DFT results

With r2SCAN+rVV10, we obtain for a free-standing (100) film of 6 cation layers cut from monoclinic (P21/c) ZrO2 (with 2 NH3 taken up on each face per 28 Å² cell) (remark: not checked against measurements; sensitive to the arrangement of H) a magnitude of the vacuum potential step across the slab of 0.00 eV and a change in ionization potential relative to the bare film (from the bulk VBM, averaged over both surfaces) of -3.29 eV.